Relaxed structures from a DFT study of N2O adsorbed on Ru(0001) precovered with 2.9 PF3 per nm²

They can include metastable forms and reference structures, such as a clean host or a free molecule. Learned potentials proposed many of the starting structures, and made any amorphous part.

A slab (F9N2OP3Ru64), relaxed in rev-vdW-DF2 with the first 32 atoms held:
79
Lattice="10.8425 0 0 -5.4212 9.3898 0 0 0 25" pbc="T T F"
Ru 0 1.565 6
Ru 2.711 1.565 6
Ru 5.421 1.565 6
Ru 8.132 1.565 6
Ru -1.355 3.912 6
Ru 1.355 3.912 6
Ru 4.066 3.912 6
Ru 6.777 3.912 6
Ru -2.711 6.26 6
Ru 0 6.26 6
Ru 2.711 6.26 6
Ru 5.421 6.26 6
Ru -4.066 8.607 6
Ru -1.355 8.607 6
Ru 1.355 8.607 6
Ru 4.066 8.607 6
Ru 1.355 0.783 8.138
Ru 4.066 0.783 8.138
Ru 6.777 0.783 8.138
Ru 9.487 0.783 8.138
Ru 0 3.13 8.138
Ru 2.711 3.13 8.138
Ru 5.421 3.13 8.138
Ru 8.132 3.13 8.138
Ru -1.355 5.477 8.138
Ru 1.355 5.477 8.138
Ru 4.066 5.477 8.138
Ru 6.777 5.477 8.138
Ru -2.711 7.825 8.138
Ru 0 7.825 8.138
Ru 2.711 7.825 8.138
Ru 5.421 7.825 8.138
Ru 0.004 1.557 10.271
Ru 2.701 1.563 10.269
Ru 5.431 1.551 10.251
Ru 8.131 1.551 10.277
Ru -1.348 3.918 10.259
Ru 1.371 3.913 10.269
Ru 4.063 3.916 10.277
Ru 6.8 3.918 10.266
Ru 0.015 6.244 10.261
Ru 2.711 6.25 10.268
Ru -2.707 6.251 10.26
Ru 5.433 6.266 10.266
Ru -4.066 8.609 10.267
Ru -1.341 8.587 10.255
Ru 1.348 8.622 10.283
Ru 4.077 8.609 10.266
Ru 3.992 0.734 12.329
Ru 1.349 0.759 12.327
Ru 9.467 0.78 12.329
Ru 8.161 3.147 12.322
Ru 5.439 3.192 12.316
Ru -1.352 5.472 12.317
Ru 1.354 5.479 12.325
Ru 4.09 5.508 12.322
Ru 6.775 5.47 12.32
Ru 0.005 7.75 12.321
Ru 5.421 7.832 12.325
Ru 6.78 0.816 12.43
Ru 0.004 3.127 12.421
Ru 2.774 3.116 12.419
Ru -2.702 7.813 12.439
Ru 2.7 7.838 12.435
N 5.234 1.572 13.634
N 4.887 2.698 14.335
O 3.53 2.886 14.338
P 0.041 3.141 14.635
P 2.677 7.841 14.645
P -2.752 7.749 14.651
F 0.692 1.932 15.413
F -1.324 3.186 15.431
F 0.769 4.313 15.404
F -2.274 6.445 15.41
F 3.28 6.613 15.434
F -4.13 7.929 15.408
F 1.297 7.923 15.414
F 3.425 8.984 15.441
F -1.917 8.79 15.489

A slab (F9N2OP3Ru64), relaxed in rev-vdW-DF2 with the first 32 atoms held:
79
Lattice="10.8425 0 0 -5.4212 9.3898 0 0 0 25" pbc="T T F"
Ru 0 1.565 6
Ru 2.711 1.565 6
Ru 5.421 1.565 6
Ru 8.132 1.565 6
Ru -1.355 3.912 6
Ru 1.355 3.912 6
Ru 4.066 3.912 6
Ru 6.777 3.912 6
Ru -2.711 6.26 6
Ru 0 6.26 6
Ru 2.711 6.26 6
Ru 5.421 6.26 6
Ru -4.066 8.607 6
Ru -1.355 8.607 6
Ru 1.355 8.607 6
Ru 4.066 8.607 6
Ru 1.355 0.783 8.138
Ru 4.066 0.783 8.138
Ru 6.777 0.783 8.138
Ru 9.487 0.783 8.138
Ru 0 3.13 8.138
Ru 2.711 3.13 8.138
Ru 5.421 3.13 8.138
Ru 8.132 3.13 8.138
Ru -1.355 5.477 8.138
Ru 1.355 5.477 8.138
Ru 4.066 5.477 8.138
Ru 6.777 5.477 8.138
Ru -2.711 7.825 8.138
Ru 0 7.825 8.138
Ru 2.711 7.825 8.138
Ru 5.421 7.825 8.138
Ru 5.416 1.564 10.245
Ru 2.723 1.547 10.277
Ru 0.012 1.555 10.274
Ru 8.151 1.563 10.263
Ru -1.361 3.913 10.268
Ru 1.358 3.917 10.26
Ru 4.054 3.914 10.265
Ru 6.795 3.907 10.291
Ru 0.004 6.245 10.261
Ru 2.714 6.249 10.255
Ru -2.696 6.251 10.266
Ru 5.428 6.265 10.262
Ru -4.067 8.607 10.264
Ru -1.345 8.624 10.288
Ru 1.346 8.591 10.263
Ru 4.08 8.601 10.268
Ru 1.381 0.782 12.328
Ru 6.816 0.758 12.321
Ru 9.53 0.752 12.32
Ru 2.681 3.141 12.318
Ru 5.403 3.247 12.345
Ru -1.352 5.483 12.326
Ru 1.356 5.479 12.321
Ru 4.073 5.457 12.324
Ru 6.76 5.483 12.326
Ru -0.004 7.758 12.325
Ru 5.428 7.822 12.327
Ru 4.075 0.802 12.431
Ru -0.002 3.131 12.419
Ru 8.091 3.1 12.422
Ru -2.706 7.834 12.437
Ru 2.711 7.804 12.412
N 5.517 1.731 13.631
N 6.673 1.48 14.327
O 7.487 2.593 14.332
P 0.008 3.247 14.633
P 2.763 7.739 14.627
P -2.798 7.829 14.646
F 1.374 3.544 15.377
F -0.866 4.334 15.377
F 3.432 6.5 15.352
F -3.394 6.576 15.404
F 1.417 7.749 15.446
F -3.637 8.94 15.4
F 3.517 8.871 15.423
F -0.423 1.997 15.486
F -1.472 7.97 15.489

A slab (F9N2OP3Ru64), relaxed in rev-vdW-DF2 with the first 32 atoms held:
79
Lattice="10.8425 0 0 -5.4212 9.3898 0 0 0 25" pbc="T T F"
Ru 0 1.565 6
Ru 2.711 1.565 6
Ru 5.421 1.565 6
Ru 8.132 1.565 6
Ru -1.355 3.912 6
Ru 1.355 3.912 6
Ru 4.066 3.912 6
Ru 6.777 3.912 6
Ru -2.711 6.26 6
Ru 0 6.26 6
Ru 2.711 6.26 6
Ru 5.421 6.26 6
Ru -4.066 8.607 6
Ru -1.355 8.607 6
Ru 1.355 8.607 6
Ru 4.066 8.607 6
Ru 1.355 0.783 8.138
Ru 4.066 0.783 8.138
Ru 6.777 0.783 8.138
Ru 9.487 0.783 8.138
Ru 0 3.13 8.138
Ru 2.711 3.13 8.138
Ru 5.421 3.13 8.138
Ru 8.132 3.13 8.138
Ru -1.355 5.477 8.138
Ru 1.355 5.477 8.138
Ru 4.066 5.477 8.138
Ru 6.777 5.477 8.138
Ru -2.711 7.825 8.138
Ru 0 7.825 8.138
Ru 2.711 7.825 8.138
Ru 5.421 7.825 8.138
Ru 5.415 1.564 10.245
Ru 2.723 1.547 10.277
Ru 0.012 1.555 10.274
Ru 8.151 1.563 10.263
Ru -1.361 3.913 10.268
Ru 1.358 3.917 10.26
Ru 4.054 3.914 10.265
Ru 6.795 3.907 10.291
Ru 0.004 6.245 10.261
Ru 2.714 6.249 10.255
Ru -2.696 6.251 10.266
Ru 5.427 6.265 10.262
Ru -4.067 8.607 10.264
Ru -1.345 8.624 10.288
Ru 1.345 8.591 10.263
Ru 4.08 8.601 10.268
Ru 1.381 0.782 12.328
Ru 6.816 0.758 12.321
Ru 9.53 0.752 12.32
Ru 2.681 3.141 12.318
Ru 5.403 3.248 12.345
Ru -1.353 5.483 12.326
Ru 1.356 5.479 12.321
Ru 4.073 5.457 12.323
Ru 6.76 5.483 12.326
Ru -0.004 7.758 12.325
Ru 5.428 7.822 12.327
Ru 4.075 0.802 12.431
Ru -0.003 3.131 12.419
Ru 8.09 3.1 12.422
Ru -2.706 7.835 12.437
Ru 2.711 7.804 12.412
N 5.516 1.731 13.631
N 6.673 1.48 14.327
O 7.486 2.593 14.332
P 0.004 3.254 14.633
P 2.762 7.747 14.627
P -2.801 7.836 14.646
F 1.368 3.555 15.379
F -0.872 4.343 15.372
F 3.428 6.509 15.357
F -3.462 6.616 15.404
F 1.416 7.764 15.447
F 3.52 8.88 15.419
F -3.584 8.988 15.399
F -0.428 2.007 15.49
F -1.47 7.908 15.491

A slab (F9N2OP3Ru64), relaxed in rev-vdW-DF2 with the first 32 atoms held:
79
Lattice="10.8425 0 0 -5.4212 9.3898 0 0 0 25" pbc="T T F"
Ru 0 1.565 6
Ru 2.711 1.565 6
Ru 5.421 1.565 6
Ru 8.132 1.565 6
Ru -1.355 3.912 6
Ru 1.355 3.912 6
Ru 4.066 3.912 6
Ru 6.777 3.912 6
Ru -2.711 6.26 6
Ru 0 6.26 6
Ru 2.711 6.26 6
Ru 5.421 6.26 6
Ru -4.066 8.607 6
Ru -1.355 8.607 6
Ru 1.355 8.607 6
Ru 4.066 8.607 6
Ru 1.355 0.783 8.138
Ru 4.066 0.783 8.138
Ru 6.777 0.783 8.138
Ru 9.487 0.783 8.138
Ru 0 3.13 8.138
Ru 2.711 3.13 8.138
Ru 5.421 3.13 8.138
Ru 8.132 3.13 8.138
Ru -1.355 5.477 8.138
Ru 1.355 5.477 8.138
Ru 4.066 5.477 8.138
Ru 6.777 5.477 8.138
Ru -2.711 7.825 8.138
Ru 0 7.825 8.138
Ru 2.711 7.825 8.138
Ru 5.421 7.825 8.138
Ru 5.426 1.549 10.244
Ru -4.057 8.586 10.247
Ru -0.001 1.569 10.269
Ru 2.714 1.57 10.275
Ru 8.125 1.553 10.304
Ru -1.337 3.915 10.27
Ru 1.367 3.891 10.262
Ru 4.065 3.924 10.264
Ru 6.8 3.906 10.254
Ru 0.006 6.244 10.26
Ru -2.696 6.256 10.263
Ru 2.721 6.258 10.268
Ru 5.422 6.261 10.273
Ru -1.352 8.588 10.261
Ru 1.361 8.61 10.28
Ru 4.078 8.607 10.277
Ru 4.003 0.708 12.332
Ru 9.451 0.774 12.333
Ru -0.014 3.118 12.329
Ru 8.206 3.135 12.33
Ru 5.429 3.172 12.312
Ru -1.349 5.473 12.318
Ru 4.073 5.525 12.323
Ru -2.675 7.823 12.32
Ru -0.004 7.785 12.315
Ru 5.407 7.814 12.326
Ru 2.724 7.862 12.329
Ru 1.344 0.751 12.439
Ru 6.791 0.78 12.432
Ru 2.776 3.113 12.421
Ru 1.362 5.468 12.426
Ru 6.796 5.479 12.42
N 5.255 1.553 13.624
N 4.904 2.687 14.32
O 3.537 2.854 14.334
P 6.896 5.421 14.632
P 1.26 5.648 14.63
P 1.278 0.611 14.651
F 0.67 6.984 15.255
F -5.14 8.959 15.315
F 7.518 4.165 15.359
F -3.108 6.527 15.395
F 2.563 0.198 15.462
F 0.863 1.86 15.513
F 0.387 4.641 15.473
F 5.577 5.543 15.482
F 2.572 5.585 15.497

A slab (F9N2OP3Ru64), relaxed in rev-vdW-DF2 with the first 32 atoms held:
79
Lattice="10.8425 0 0 -5.4212 9.3898 0 0 0 25" pbc="T T F"
Ru 0 1.565 6
Ru 2.711 1.565 6
Ru 5.421 1.565 6
Ru 8.132 1.565 6
Ru -1.355 3.912 6
Ru 1.355 3.912 6
Ru 4.066 3.912 6
Ru 6.777 3.912 6
Ru -2.711 6.26 6
Ru 0 6.26 6
Ru 2.711 6.26 6
Ru 5.421 6.26 6
Ru -4.066 8.607 6
Ru -1.355 8.607 6
Ru 1.355 8.607 6
Ru 4.066 8.607 6
Ru 1.355 0.783 8.138
Ru 4.066 0.783 8.138
Ru 6.777 0.783 8.138
Ru 9.487 0.783 8.138
Ru 0 3.13 8.138
Ru 2.711 3.13 8.138
Ru 5.421 3.13 8.138
Ru 8.132 3.13 8.138
Ru -1.355 5.477 8.138
Ru 1.355 5.477 8.138
Ru 4.066 5.477 8.138
Ru 6.777 5.477 8.138
Ru -2.711 7.825 8.138
Ru 0 7.825 8.138
Ru 2.711 7.825 8.138
Ru 5.421 7.825 8.138
Ru 5.415 1.569 10.25
Ru 4.058 8.611 10.247
Ru 0.009 1.559 10.265
Ru 2.719 1.554 10.271
Ru 8.147 1.56 10.263
Ru -1.349 3.909 10.289
Ru 1.349 3.914 10.253
Ru 4.079 3.912 10.271
Ru 6.783 3.903 10.276
Ru -2.712 6.26 10.269
Ru 0.006 6.256 10.288
Ru 2.721 6.255 10.266
Ru 5.431 6.251 10.261
Ru -4.055 8.604 10.262
Ru -1.343 8.605 10.276
Ru 1.363 8.597 10.264
Ru 1.359 0.777 12.325
Ru 4.051 0.764 12.327
Ru 9.5 0.803 12.324
Ru -0.009 3.111 12.326
Ru 8.141 3.132 12.324
Ru 5.435 3.151 12.327
Ru 6.774 5.448 12.326
Ru 1.362 5.493 12.325
Ru 4.076 5.476 12.324
Ru -2.689 7.842 12.324
Ru 0.001 7.816 12.324
Ru 2.7 7.799 12.323
Ru 6.774 0.782 12.443
Ru 2.707 3.133 12.441
Ru -1.359 5.481 12.352
Ru 5.418 7.825 12.437
P 6.702 0.748 14.641
P 2.734 3.187 14.639
P 5.469 7.796 14.638
O -1.341 5.547 14.96
F 5.331 0.478 15.391
F 4.108 3.339 15.415
F 1.957 4.334 15.419
F 4.488 6.848 15.443
F -4.043 7.376 15.392
F 2.144 9.081 15.447
F 2.169 1.97 15.478
F 7.128 2.025 15.475
N -1.176 4.497 15.517
F 5.193 9.119 15.46
N -1.015 3.488 16.005

A slab (F9N2OP3Ru64), relaxed in rev-vdW-DF2 with the first 32 atoms held:
79
Lattice="10.8425 0 0 -5.4212 9.3898 0 0 0 25" pbc="T T F"
Ru 0 1.565 6
Ru 2.711 1.565 6
Ru 5.421 1.565 6
Ru 8.132 1.565 6
Ru -1.355 3.912 6
Ru 1.355 3.912 6
Ru 4.066 3.912 6
Ru 6.777 3.912 6
Ru -2.711 6.26 6
Ru 0 6.26 6
Ru 2.711 6.26 6
Ru 5.421 6.26 6
Ru -4.066 8.607 6
Ru -1.355 8.607 6
Ru 1.355 8.607 6
Ru 4.066 8.607 6
Ru 1.355 0.783 8.138
Ru 4.066 0.783 8.138
Ru 6.777 0.783 8.138
Ru 9.487 0.783 8.138
Ru 0 3.13 8.138
Ru 2.711 3.13 8.138
Ru 5.421 3.13 8.138
Ru 8.132 3.13 8.138
Ru -1.355 5.477 8.138
Ru 1.355 5.477 8.138
Ru 4.066 5.477 8.138
Ru 6.777 5.477 8.138
Ru -2.711 7.825 8.138
Ru 0 7.825 8.138
Ru 2.711 7.825 8.138
Ru 5.421 7.825 8.138
Ru 0.007 1.549 10.26
Ru 2.72 1.567 10.266
Ru 5.431 1.55 10.261
Ru 8.142 1.56 10.258
Ru -1.359 3.912 10.259
Ru 1.37 3.91 10.268
Ru 4.067 3.913 10.266
Ru 6.794 3.911 10.262
Ru 2.72 6.248 10.268
Ru -2.701 6.255 10.283
Ru 0.015 6.251 10.265
Ru 5.424 6.251 10.267
Ru -4.057 8.603 10.28
Ru -1.346 8.601 10.283
Ru 1.354 8.611 10.258
Ru 4.084 8.609 10.26
Ru 1.37 0.767 12.327
Ru 4.06 0.763 12.328
Ru 6.785 0.783 12.322
Ru 9.489 0.781 12.323
Ru 2.714 3.128 12.326
Ru 8.135 3.123 12.322
Ru -1.357 5.491 12.328
Ru 1.362 5.473 12.326
Ru 4.07 5.475 12.326
Ru 6.789 5.491 12.328
Ru -2.707 7.823 12.328
Ru -0.012 7.82 12.328
Ru 5.442 7.819 12.327
Ru -0.002 3.125 12.428
Ru 5.426 3.126 12.431
Ru 2.714 7.828 12.43
P -0.005 3.097 14.637
P 5.411 3.127 14.638
P 2.735 7.847 14.635
F 0.117 1.718 15.403
F 5.47 1.756 15.427
F -1.254 3.652 15.43
F 4.189 3.754 15.421
F 1.114 3.871 15.438
F 6.56 3.867 15.435
F 2.727 6.487 15.439
F 3.935 8.529 15.409
F 1.565 8.559 15.434
O -0.514 6.517 16.543
N -0.904 7.551 16.986
N -1.276 8.538 17.405

A slab (F9N2OP3Ru64), relaxed in rev-vdW-DF2 with the first 32 atoms held:
79
Lattice="10.8425 0 0 -5.4212 9.3898 0 0 0 25" pbc="T T F"
Ru 0 1.565 6
Ru 2.711 1.565 6
Ru 5.421 1.565 6
Ru 8.132 1.565 6
Ru -1.355 3.912 6
Ru 1.355 3.912 6
Ru 4.066 3.912 6
Ru 6.777 3.912 6
Ru -2.711 6.26 6
Ru 0 6.26 6
Ru 2.711 6.26 6
Ru 5.421 6.26 6
Ru -4.066 8.607 6
Ru -1.355 8.607 6
Ru 1.355 8.607 6
Ru 4.066 8.607 6
Ru 1.355 0.783 8.138
Ru 4.066 0.783 8.138
Ru 6.777 0.783 8.138
Ru 9.487 0.783 8.138
Ru 0 3.13 8.138
Ru 2.711 3.13 8.138
Ru 5.421 3.13 8.138
Ru 8.132 3.13 8.138
Ru -1.355 5.477 8.138
Ru 1.355 5.477 8.138
Ru 4.066 5.477 8.138
Ru 6.777 5.477 8.138
Ru -2.711 7.825 8.138
Ru 0 7.825 8.138
Ru 2.711 7.825 8.138
Ru 5.421 7.825 8.138
Ru 0.008 1.55 10.261
Ru 2.72 1.567 10.267
Ru 5.432 1.551 10.261
Ru 8.142 1.56 10.258
Ru -1.358 3.912 10.259
Ru 1.37 3.91 10.268
Ru 4.067 3.912 10.266
Ru 6.794 3.912 10.262
Ru 2.72 6.248 10.268
Ru -2.701 6.255 10.282
Ru 0.016 6.251 10.266
Ru 5.425 6.251 10.267
Ru -4.057 8.602 10.28
Ru -1.346 8.601 10.282
Ru 1.354 8.611 10.258
Ru 4.083 8.608 10.261
Ru 1.369 0.766 12.327
Ru 4.061 0.765 12.326
Ru 6.784 0.784 12.321
Ru 9.49 0.78 12.323
Ru 2.715 3.128 12.326
Ru 8.136 3.123 12.322
Ru -1.357 5.49 12.327
Ru 1.362 5.473 12.326
Ru 4.069 5.475 12.326
Ru 6.79 5.491 12.328
Ru -2.707 7.824 12.325
Ru -0.013 7.82 12.327
Ru 5.441 7.821 12.328
Ru -0.001 3.125 12.431
Ru 5.427 3.127 12.428
Ru 2.712 7.828 12.428
P 0.02 3.109 14.638
P 5.434 3.131 14.637
P 2.673 7.848 14.632
F 0.011 1.732 15.418
F 5.358 1.762 15.428
F 6.662 3.746 15.419
F -1.152 3.802 15.445
F 1.222 3.773 15.423
F 4.288 3.881 15.426
F 2.642 6.489 15.44
F 3.853 8.534 15.44
F 1.483 8.558 15.398
O 5.781 6.423 16.757
N 5.834 7.418 17.409
N 5.88 8.367 18.029
